Computed values

crystal, symmetry, functional, formation energy per atom [eV/atom]
Ir2VO7, Immm, r2SCAN+rVV10, -1.34